Computed values

HSE06 gives the v_O–Sr_Hf center in monoclinic hafnium(IV) oxide (charge +1, spin 1/2, on the O site with 3 Hf at a mean 2.08 Å, about C1 symmetry, nucleus: Hf with 7 O at 2.06 to 2.24 Å, 3.54 Å from the atom with the most spin) (remark: this charge is never the stable one; the isotropic part lacks core polarization) a Hf-177 isotropic HFCC of -6.33 MHz and an axial part (A∥ − A_iso)/2 of the ¹⁷⁷Hf hyperfine tensor of -0.17 MHz.

HSE06 ΔSCF on r2SCAN+rVV10 geometries gives a C atom (in a molecule with no bond to the surface; bonded to H and 2 C; one of 3 alike) of intact adsorbed pyridine on amorphous SiO2 with a surface OH density of 4.1 nm⁻² (adsorbate coverage of 0.69 per nm²) (remark: not checked against measurements; one small patch, and a learned potential made the glass; the surface is metastable, as it has a lower form) a C 1s core-level shift relative to C bonded to H and 2 C in gas-phase pyridine, averaged over 3 such atoms of -0.25 eV.